Calculated properties

| crystal | system | functional | remark | result |
|---|---|---|---|---|
| Ge–O bond cleavage in Ge(OH)-OGeOH (a cluster model of GeO) by F⁻ in aqueous solution | 3 extra explicit H2O, [etchant] = 1 M, associative pathway | ωB97M-V/SMD//B3LYP-D4 | this method missed its lab check; counts from a minimum that may not be reached | gas-phase electronic component of the free-energy barrier at 25 °C 155.2 kJ/mol; continuum solvation contribution to the Gibbs energy of activation at 25 °C -88.3 kJ/mol; zero-point vibrational energy (ZPVE) contribution to the Gibbs energy of activation at 25 °C -4.3 kJ/mol; thermal enthalpy part of the Gibbs energy barrier at 25 °C -1.9 kJ/mol; entropic contribution (−TΔS‡) to the Gibbs free energy of activation at 25 °C 2.1 kJ/mol |
| aqueous Si–N bond cleavage in SiF$_3$-NHSiH$_3$ (Si3N4 cluster model) by H2O with the assistance of H$_3$PO$_4$ | 3 extra explicit H2O, [etchant] = 1 M, associative pathway | ωB97M-V/SMD//B3LYP-D4 | this method missed its lab check; ωB97M-V's Si-N barriers are far below those from measured etch rates | gas-phase electronic component of the free-energy barrier at 25 °C 97.1 kJ/mol; continuum solvation contribution to the Gibbs energy of activation at 25 °C -59.9 kJ/mol; zero-point vibrational energy (ZPVE) contribution to the Gibbs energy of activation at 25 °C -2.6 kJ/mol; entropic contribution (−TΔS‡) to the Gibbs free energy of activation at 25 °C 11.2 kJ/mol |